Q: What does r2SCAN+rVV10 give for Ba-substituted polar orthorhombic HfO2 with Ba on 6.25% of cation sites and 3.12% of the O sites vacant to compensate it (film orientation (111), -2% biaxial strain, single quasi-random Hf30Ba2O62 supercell, lowest unconstrained path located for switching 32 formula units) (remark: not checked against measurements; the path passes a structure below both polar states)?
A: The switching barrier Eb is 17.0 meV per formula unit.